Simulation summary

bare copper(111), Si(NCO)4 adsorbed on a full inhibitor layer of butanethiol (bound by BuSH → C4H9S* + ½ H2; 6.1 per nm²), less one molecule per cell,, 1.48 nm² periodic slab, gas held at 10 Pa; transition-state theory on r2SCAN+rVV10 (remark: not checked against measurements; with estimated vibrations); common logarithm of the fraction of sites occupied by the intact molecule at equilibrium at 250 °C, disregarding reactions: -7.4